monoclinic Sc4TiVPd6 [C2/m] was studied in optB86b-vdW (remark: doubtful: it includes the strain energy of another functional's geometry), where its mixing enthalpy with respect to Cmmm Sc2TiPd3 and Cmmm Sc2VPd3 equals -7.960 meV atom⁻¹.